DFT results

HISS gives a vacant O site near the interface of (001)-oriented monoclinic ZrO$_{2}$ on amorphous SiO$_{2}$ (site bonded to 3 Zr atoms, 1.5 Å on the monoclinic ZrO$_{2}$ side of interface 1) (remark: one site in one model; includes a wider rearrangement of the stack; the same calculation in HSE06 missed its lab check) a thermodynamic transition level ε(+2/+1) referenced to the valence band maximum of monoclinic ZrO$_{2}$ of 4.15 eV.